First-principles data

gaseous MoI2, name: molybdenum diiodide / CCSD(T)//ωB97X-D3(BJ) (remark: not checked against measurements) / ionisation energy (vertical) 8.05 eV / IE_ad 8.06 eV / adiabatic electron affinity 2.92 eV
Ir(111) surface with a 1/4 ML (2×2) oxygen overlayer in fcc hollow sites, Cl atom (bonded to Ir of the surface) of reacted PCl3 (split into Cl2P (on Ir and O) and Cl (on Ir)), coverage 0.98 per nm² / RPBE ΔSCF on r2SCAN+rVV10 geometries (remark: not checked against measurements; other products may be lower) / Cl 2p3/2 CLS vs. P-bonded Cl in gas-phase PCl<sub>3</sub> (WF of the adsorbate-free surface added) -3.81 eV
low-density a-InGaZnO<sub>4</sub> model with ρ = 5.24 g·cm⁻³, Zn atom (bonded to 4 O at 1.94 to 2.03 Å), defect-free, quenched sample 2 / HSE06 on r2SCAN geometries (remark: such values missed their lab check; a learned potential made the glass) / zinc-67 quadrupolar coupling C_Q 38.5 MHz
TaN (space group P-62m), F trapped at a vacancy of N, F next to 5 Ta, including the vacancy's formation, F taken from F2 gas, removed N referred to the pure element / RPBE on rescaled r2SCAN geometries (remark: not checked against measurements) / heat of solution without zero-point correction 2.25 eV / ΔE<sub>sol</sub> (with r2SCAN ZPE correction) 2.27 eV
hydrogen transfer from CH<sub>3</sub>* to the Sc/Si-terminated ScSi(010) surface (c < a < b axis convention) to give CH<sub>2</sub>* and H* / rev-vdW-DF2 (remark: not checked against measurements; the program warned about an electronic state) / ΔE of reaction with adsorbates at infinite separation 0.62 eV
5-layer stack of BN in Ab Bc Ab Bc Cb stacking, sites lettered from the bottom, anions in capitals / r2SCAN+rVV10 (remark: not checked against measurements) / conduction band edge at M with respect to the vacuum level above the slab -1.162 eV / projected weight of the lowest-energy conduction band state on layer 1 from the bottom 0.00 % / projected weight of the lowest-energy conduction band state on layer 2 from the bottom 9 % / projected weight of the lowest-energy conduction band state on layer 3 from the bottom 23 % / projected weight of the lowest-energy conduction band state on layer 4 from the bottom 43 % / projected weight of the lowest-energy conduction band state on layer 5 from the bottom 25 %
an O vacancy with added N near the interface of amorphous SiO2 on amorphous InGaZnO4 (model 2), 1.3 Å into the amorphous InGaZnO4 from interface 2 / TASK (remark: one site in one model; a metastable level in HSE06; includes a wider rearrangement of the stack; the same calculation in HSE06 missed its lab check) / defect level (+2/+1) above E<sub>V</sub> of a-InGaZnO<sub>4</sub> 1.23 eV / defect level (+1/0) above E<sub>V</sub> of a-InGaZnO<sub>4</sub> 1.17 eV
Ge (Fd-3m) doped with 0.781 at.% substitutional Ga (3.4×10²⁰ cm⁻³), periodic array of neutral dopants, at the undoped r2SCAN lattice, no spin-orbit coupling, conduction band edge taken at L / r2SCAN (remark: not checked against measurements) / E<sub>c</sub>(Γ) − E<sub>CBM</sub> in the undoped host -0.061 eV / change in Γ-valley energy upon doping, measured from the conduction band edge 0.005 eV / Δ-valley energy at 0.81 Γ–X relative to the CBM (undoped) 0.346 eV / change in E<sub>valley</sub> − E<sub>c</sub> on doping for the conduction valley at k = 0.81 ΓX -0.003 eV
Si, (Au<sub>Si</sub> + H<sub>i</sub>) complex, charge 0, spin 1, about Cs symmetry, nucleus: H with 1 Si at 1.69 Å and 1 Au at 1.71 Å, part of the defect, 1.71 Å from the atom with the most spin / HSE06 (remark: the ground state is unsure) / ¹H Fermi contact coupling -15.0 MHz / T(¹H) (A∥ = A<sub>iso</sub> + 2T) 1.39 MHz / net unpaired spin inside the atomic Voronoi polyhedron 0.051 electrons / integrated s spin density inside the atomic PAW sphere -0.007 electrons / site-projected net spin of p character (PAW sphere) 0.002 electrons
gaseous MoOCl, name: chlorooxomolybdenum / ωB97M-V//ωB97X-D3(BJ) (remark: a ground state's spin is unsure) / energy change on structural relaxation of the anion after vertical electron attachment -0.04 eV
clean Si(001)-(2×1) with one top-layer As neighbour that is not bonded to the reaction site, at the nearest like site, reaction Si2H6(g) → Si2H5* + H* (dissociative adsorption) at the two atoms of one dimer (bare Si and bare Si), 2.36 nm² cell / r2SCAN+rVV10 / Si-Si bond length of the newly formed bond in the product 2.34 Å / r(H-Si), bond formed, in the product geometry 1.49 Å
alpha-quartz SiO2 (space group P3221), interstitial Si, charge +1, spin 1/2, about C1 symmetry, nucleus: O with 2 Si at 1.59 to 1.60 Å, 3.29 Å from the atom with the most spin / r2SCAN on HSE06 geometries (remark: the state is in doubt) / C<sub>Q</sub>(¹⁷O) -5.29 MHz / net unpaired spin inside the atomic Voronoi polyhedron 0.027 electrons